Task: estimate the rev-vdW-DF2 with HSE06 band edges result for Mn substituting for In in indium phosphide (with the pure elements as reservoirs) (remark: not checked against measurements).
Answer: formation energy with Fermi level in mid gap 0.70 eV and most stable charge with Fermi level in mid gap -1 e

Task: estimate the r2SCAN ΔSCF on r2SCAN+rVV10 geometries result for an O atom (bonded to Ru) of intact adsorbed RuO4 on 0.5 ML O(3-fold hollow)/Mo(110)-(2×1) (coverage 0.89 per nm²) (remark: not checked against measurements; partly dissociated, with a bond stretched by over 18%; at best metastable, as a reacted form is lower; a bond of the surface opens).
Answer: core-level O 1s binding-energy shift (relative to O bonded to Ru in gaseous RuO4, after adding the adsorbate-free surface's work function) -3.82 eV, initial-state part of the O 1s shift (relative to O bonded to Ru in gaseous RuO4, after adding the adsorbate-free surface's work function) -0.22 eV and final-state (screening) part of the O 1s shift (relative to O bonded to Ru in gaseous RuO4, after adding the adsorbate-free surface's work function) -3.60 eV

Task: estimate the r2SCAN-D4//ωB97X-D3(BJ) result for the gas-phase dissociative ionization e⁻ + GeMe3(tBu) → GeMe3 + tBu⁺ + 2 e⁻ (remark: not checked against measurements).
Answer: thermochemical threshold energy at 0 K 9.51 eV

Task: estimate the r2SCAN result for a Zn atom (neighbours O at 1.85, 1.89 and 1.94 Å; nearest metal Zn at 2.93 Å; 2.16 Å from the defect) at an O vacancy (charge +2; the missing O was bonded to 1 In and 3 Zn; nearest metals Zn at 2.0 Å, Zn at 2.2 Å, Zn at 2.5 Å, In at 2.6 Å and Zn at 3.4 Å) in amorphous In-Zn oxide (In:Zn = 1:1) (remark: such values missed their lab check; a learned potential made the glass).
Answer: quadrupole coupling C_Q of ⁶⁷Zn 52.4 MHz and field-gradient asymmetry η 0.31

Task: estimate the transition-state theory on r2SCAN+rVV10 result for the reaction Si-O + NH3 → Si-NH2 + H-O of one molecule with one Si-O bond in fluorinated silicate glass (SiOF) containing 7 at.% F (Si₃₆F₈O₆₈ cell) (at one 1.62 Å bond picked as typical, with the attacked Si bonded to 4 O, and the leaving O to 2 Si at an angle of 141° to the bond) (remark: not checked against measurements; the glass is a bond-switching model; no tunnelling or back reaction).
Answer: log10 of the prefactor in s⁻¹ (including the zero-point term, 25 °C) 10.8, log10 of the rate constant in s⁻¹ (once the molecule is beside the bond, 400 °C) -3.7, log10 of the rate per bond in s⁻¹ (in equilibrium with the gas at 1 bar, 400 °C) -6.7, log10 of the prefactor in s⁻¹ (including the zero-point term, 400 °C) 10.6, log10 of the rate constant in s⁻¹ (once the molecule is beside the bond, 900 °C) 2.3 and log10 of the rate per bond in s⁻¹ (in equilibrium with the gas at 1 bar, 900 °C) -1.7

Task: estimate the optB88-vdW//rev-vdW-DF2 result for the reaction Ru(chd)(CO)3* + O* → Ru(chd)(CO)2* + CO2* on Ru(10-11) (chd: 1,3-cyclohexadiene) (remark: the same calculation in rev-vdW-DF2 missed its lab check; only an estimate, as no saddle converged).
Answer: activation barrier from the separately adsorbed reactants 1.59 eV

Q: What does r2SCAN give for interstitial He in Ir (space group Fm-3m) (another low site, He next to 3 Ir, 1.62 Å from the nearest ideal Ir site)?
A: The Bader charge of He is -0.09 e and the Bader volume of He is 2.8 Å³.

Task: estimate the r2SCAN result for F substituting for O in α-quartz germanium dioxide (charge -1) (remark: such values missed their lab check).
Answer: initial-state O 1s binding-energy shift from the perfect crystal (one atom 3.4 Å from the defect's centre, the higher in value of 2 sorts there) -0.62 eV, initial-state O 1s binding-energy shift from the perfect crystal (one atom 3.5 Å from the defect's centre) -1.03 eV and initial-state Ge 2p binding-energy shift from the perfect crystal (one atom 3.5 Å from the defect's centre) -0.49 eV

Q: What does HSE06 on r2SCAN geometries give for an O atom (bonded to 2 In and 1 Zn; 3.30 Å from the defect) at an O vacancy (charge +2; the missing O was bonded to 4 In and 1 Zn; nearest metals Zn at 2.2 Å, In at 2.5 Å, In at 2.6 Å, In at 2.7 Å and In at 2.8 Å) in amorphous In-Zn oxide (In:Zn = 5:1) (remark: such values missed their lab check; a learned potential made the glass)?
A: The quadrupole coupling C_Q of ¹⁷O is 5.08 MHz.

Q: What does HSE06 give for Ba5Sn3 (space group I4/mcm) (r2SCAN structure) (remark: its Fermi surface is small, so slight doping could change this greatly)?
A: The product ρλ of resistivity and mean free path (constant mean free path, along a) is 247 ×10⁻¹⁶ Ω m², the product ρλ of resistivity and mean free path (constant mean free path, along c) is 578 ×10⁻¹⁶ Ω m² and the product ρλ of resistivity and mean free path (constant mean free path, from the conductivity's mean over directions) is 305 ×10⁻¹⁶ Ω m².

Task: estimate the harmonic transition-state theory on RPBE//rev-vdW-DF2 result for the reaction Ta(CH3C(CH2)(CH3)N)(N(CH3)2)3* → Ta(N(CH3)2)3* + CH3C(CH2)(CH3)N* on Si-terminated TaSi2(10-12) (remark: the barrier may be far too high, as the path may not begin at the reactant's lowest pose).
Answer: log10 of the forward rate constant in s⁻¹ (200 °C) -17.4, log10 of the forward rate constant in s⁻¹ (300 °C) -12.3, log10 of the forward rate constant in s⁻¹ (400 °C) -8.7 and log10 of the backward rate constant in s⁻¹ (300 °C, per site at unit coverages) -24.8

Task: estimate the r2SCAN result for an O atom (neighbours Ga at 1.87 Å (which has 5 O), Ga at 1.88 Å (4 O), Ga at 1.96 Å (4 O); 2.87 Å from the defect) at an O vacancy (charge +2; the missing O was bonded to 2 In and 2 Ga; nearest metals Ga at 2.0 Å, In at 2.4 Å, In at 3.0 Å, Ga at 3.1 Å and In at 3.3 Å) in indium gallium oxide (amorphous, 1 In per 5 Ga) (remark: such values missed their lab check; a learned potential made the glass; includes a lasting rearrangement of the glass).
Answer: quadrupole coupling C_Q of ¹⁷O 5.79 MHz and field-gradient asymmetry η 0.64

Task: estimate the r2SCAN result for an N dangling-bond defect (two Si back bonds) near the nitrogen-incorporated SiO₂/Si(110) interface (0.3 Å into the amorphous SiO2 from interface 2, total charge +1, reaction: among the atoms of N-H + H on an anion, a step that breaks Si-Si, Si-H, Si-H and N-H and forms Si-N, Si-Si and H-H) (remark: one path at one site in one model; a more direct path may be much lower; more than one step, with one saddle converged; a lower spin state wasn't relaxed; not checked against measurements).
Answer: forward barrier 1.59 eV and reverse barrier 1.41 eV

Task: estimate the PBEsol (partly with r2SCAN force constants) + T-matrix and Boltzmann transport result for Cd on Zn's site in wurtzite ZnO (space group P63mc) (neutral, 1e20 defects/cm³) (remark: the same calculation in r2SCAN missed its lab check; the longest shear waves are probably too slow).
Answer: mean phonon-defect scattering rate from the force-constant change alone (0.5 THz) 0.018 ns⁻¹ and mean phonon-defect scattering rate from the force-constant change alone (1 THz) 0.25 ns⁻¹

Q: What does HSE06 give for tetragonal (P42/nmc) ZrO2 with Ge on 6.25% of the cation sites and uncompensated vacancies on 1.56% of the O sites (stress-free, one quasi-random Zr30Ge2O63 cell) (remark: not checked against measurements)?
A: The theoretical band gap (counting any defect levels) is 3.9 eV.

Task: estimate the rev-vdW-DF2//r2SCAN+rVV10 result for adsorbed N₂O on the Si₀.₅Ge₀.₅(100)-2×1 surface with singly H-terminated dimers (one H per dimer atom) (coverage 0.82 per nm², reacted: split into N2 (unbound) and O (on Si), 1 N-O bond opened) (remark: not checked against measurements; one random arrangement of the alloy; other products may be lower).
Answer: reactive adsorption energy from the gas (negative if exothermic) -3.81 eV

Q: What does scalar-relativistic CCSD(T) give for the chromium–nickel neutral-atom pair in isolation (lowest electronic state found, relative to the separate atoms) (remark: not checked against measurements; less sure, as one determinant describes the pair poorly)?
A: The interaction energy (1.3 Å apart) is 13.36 eV, the interaction energy (1.5 Å apart) is 4.198 eV, the interaction energy (1.6 Å apart) is 2.040 eV and the interaction energy (1.8 Å apart) is -0.020 eV.

Q: What does PBEsol + dilute-defect thermodynamics give for Zr₃Al (space group Pm3̄m, No. 221) (0.2 at.% excess Zr) (remark: the same calculation in r2SCAN missed its lab check on diffusion in compounds)?
A: The effective activation energy at 300 °C of diffusion by the Al vacancy, formation plus migration is 3.83 eV, the effective activation energy at 300 °C of diffusion by the Zr vacancy, formation plus migration is 3.41 eV, the effective activation energy at 300 °C of diffusion by the Al antisite-vacancy pair, formation plus migration is 5.06 eV, the effective activation energy at 300 °C of diffusion by the Al interstitial, formation plus migration is 4.77 eV and the effective activation energy at 300 °C of diffusion by the Zr interstitial, formation plus migration is 4.67 eV.

Q: What does HSE06 give for oxygen vacancy in 1:3:6 amorphous In-Ga-Zn oxide (In:Ga:Zn cation ratio) (remark: a learned potential made the glass; not checked against measurements)?
A: The standard deviation over sites of the lowest single-hop barrier (charge +2, the vacancy moves) is 0.28 eV.

Q: What does RPBE//rev-vdW-DF2 give for loss of one F atom from adsorbed CH₃F to the surface, forming CH₃* and F*, on Si-terminated Mo₃Si(110) (remark: a structure isn't fully relaxed; the reactant is unbound in this method, so this means little)?
A: The activation barrier from the adsorbed reactant is 0.87 eV.

Task: estimate the HSE06 on r2SCAN geometries result for Te-doped Si (Fd-3m, 7.7×10²⁰ cm⁻³, 1.56 at.% substitutional Te) (periodic array of neutral dopants, at the undoped r2SCAN lattice, no spin-orbit coupling) (remark: not checked against measurements).
Answer: shift on doping of the lowest level into which the conduction band edge splits -0.214 eV, spectral weight of the lowest level into which the conduction band edge splits 77 %, shift on doping of the second-lowest level into which the conduction band edge splits 0.005 eV, spectral weight of the second-lowest level into which the conduction band edge splits 8 %, shift on doping of the third-lowest level into which the conduction band edge splits 0.327 eV and spectral weight of the third-lowest level into which the conduction band edge splits 12 %

Q: What does PBEsol give for polar orthorhombic (Pca21) Hf₀.₅Zr₀.₅O₂ with Lu on 6.25% of the cation sites and compensating vacancies on 1.56% of the O sites ((001) film at -2% biaxial strain, one quasi-random Hf15Zr15Lu2O63 cell) (remark: not checked against measurements)?
A: The lattice constant a is 5.143 Å, the lattice constant b is 4.944 Å and the lattice constant c is 5.150 Å.

Task: estimate the DD-r2SCAN result for the N-vacancy pair (N_{O}–Vac_{O}) in magnesium oxide (in its lowest form at each charge) (remark: not checked against measurements).
Answer: relaxation volume (charge -1, Fermi level at the valence band top) 6.9 Å³, relaxation volume (charge -1, Fermi level at the conduction band bottom) -3.5 Å³, slope of the formation energy with tensile biaxial strain in the (001) plane (charge -1, Fermi level at the valence band top, minimum over orientations) -112 meV/%, slope of the formation energy with tensile biaxial strain in the (001) plane (charge -1, Fermi level at the valence band top, maximum over orientations) -102 meV/%, slope of the formation energy with tensile strain under uniaxial stress along [110] (charge -1, Fermi level at the valence band top, minimum over orientations) -52 meV/% and slope of the formation energy with tensile strain under uniaxial stress along [110] (charge -1, Fermi level at the valence band top, maximum over orientations) -44 meV/%

Q: What does r2SCAN give for interstitial F at the coincidence interface of B20 CoSi(001) with N-terminated TiN(111) (most stable interstitial site, one solute atom per 1.15 nm², matched at 6:15 surface cells, rotated by 0°, TiN strained by 1.5% and -2.4%) (remark: not checked against measurements; an idealized interface, with no sites tried inside the TiN; may not be fully relaxed; the host has moments that may be an artifact; the interface was relaxed in a higher electronic state)?
A: The segregation energy from an interstitial site in bulk CoSi (negative if bound) is -4.14 eV.

Q: What does r2SCAN-D4//ωB97X-D3(BJ) give for the gas-phase dissociation PCl2(SMe) → PCl(SMe) + Cl (remark: not checked against measurements)?
A: The bond dissociation energy at 0 K is 3.26 eV.

Task: estimate the ωB97M-V/C-PCM//B3LYP-D4 result for the aqueous cleavage of the Ge-H bond of Ge(SiH3)(OH)2-H (a cluster model of SiGe) by OH⁻ (3 further explicit waters, etchant at 1 mol/L, an alternative to the lowest path found, associative path) (remark: this method missed its lab check; ωB97M-V's barriers for Ge and SiGe are far above those from measured etch rates).
Answer: Gibbs energy barrier at 25 °C (largest rise from the reactants or any minimum reached first) 86.0 kJ/mol

Q: What does PBEsol give for Ti on C's site in 4H-SiC (space group P63mc) (4H polytype, hexagonal (h) C site, charge +2, Ti relaxed off the site, like an interstitial beside a vacancy) (remark: from a small supercell, whose images affect the defect strongly)?
A: The on-site force constant of Ti (softest direction) is 19.6 eV/Å², the on-site force constant of Ti (intermediate direction) is 27.0 eV/Å² and the on-site force constant of Ti (stiffest direction) is 30.3 eV/Å².

Task: estimate the rev-vdW-DF2//r2SCAN+rVV10 result for the reaction [C2H3O2]* + Ru(EtCp)2 → EtCp* + [C2H3O2]Ru(EtCp)* (Ru(EtCp)2 = bis(ethylcyclopentadienyl)ruthenium) at a full inhibitor layer of acetic acid (bound by AcOH + OH* → C2H3O2* + H2O; 5.6 per nm²), less one molecule per cell, on Cu2O(100) with 5.6 bridging OH per nm² (a model of copper's native oxide) (1.43 nm² cell) (remark: not checked against measurements).
Answer: reaction energy (from the separated reactants to the adsorbed products) 2.45 eV

Task: estimate the r2SCAN+rVV10 result for the reaction O-H* + HfI4 → O-HfI3* + HI at a full inhibitor layer of acetylacetone (enol) (bound by Hacac + OH* → C5H7O2* + H2O; 3.3 per nm²) on amorphous HfO₂ with 6.7 OH per 100 Å² of surface (1.19 nm² cell) (remark: not checked against measurements; a surface atom is drawn up, over an unknown barrier; one patch of a glass that a learned potential made).
Answer: reaction energy (from the separated reactants to the adsorbed products) 0.06 eV and reaction energy (from the separated reactants to the separated products) 0.45 eV

Q: What does r2SCAN+rVV10 give for the reaction [C2H3O2]* + TiCl4 → Cl* + [C2H3O2]TiCl3* at a full inhibitor layer of acetic acid (bound by AcOH + OH* → C2H3O2* + H2O; 4.1 per nm²), less one molecule per cell, on amorphous TiO2 with 4.1 OH per nm² (1.46 nm² cell) (remark: one patch of a glass that a learned potential made)?
A: The reacting Ti-O distance at the transition state (shorter of two) is 2.12 Å, the reacting Ti-O distance at the transition state (longer of two) is 3.15 Å, the reacting Cl-Ti distance at the transition state (shorter of two) is 2.37 Å and the reacting Cl-Ti distance at the transition state (longer of two) is 3.07 Å.

Task: estimate the transition-state theory on HSE06-D3(BJ)//r2SCAN+rVV10 with a CCSD(T) cluster correction result for the etch step (*O)SiF3 + HF(g) + HF(g) → *OH + HF(g) + SiF4(g) (HF breaking the last Si-O back bond, with a second HF as the proton's relay; once the site has reacted with 1 HF) on amorphous SiO2 with 4.1 F per nm² (at the Si that starts bonded to F at 1.56, F at 1.57, F at 1.57 and O at 1.61 Å, whose 1.61 Å bond breaks, 1.45 nm² cell) (remark: r2SCAN+rVV10 missed its lab check on barriers; one patch of a glass that a learned potential made; one site of one small amorphous model; the surface is metastable, as it has a lower form).
Answer: log10 of the rate constant of crossing the barrier in s⁻¹ (from the adsorbed state, 25 °C) -4.2, log10 of the rate constant of crossing the barrier in s⁻¹ (from the adsorbed state, 250 °C) 2.3 and log10 of the rate constant of crossing the barrier in s⁻¹ (from the adsorbed state, 600 °C) 5.7

Q: What does r2SCAN molecular dynamics give for one impact of a neutral 25 eV F atom on bare (111) face of Cu (incident along the normal, aimed at a point 0.1 Å from the highest Cu atom, on a line that passes 0.10 Å from Cu at the top and 1.36 Å from Cu 2.1 Å below the top, slab at 0 K, depths below the host's highest atom, negative above it) (remark: the pseudopotentials make the closest collision's repulsion too low; one trajectory, not a mean)?
A: The gain in potential energy (at 0.5 fs) is -1.91 eV, the gain in potential energy (at 4.3 fs) is -3.15 eV, the gain in potential energy (at 8 fs) is -2.46 eV, the gain in potential energy (at 12.5 fs) is 18.70 eV, the gain in potential energy (at 15 fs) is 2.90 eV and the gain in potential energy (at 21.7 fs) is -0.82 eV.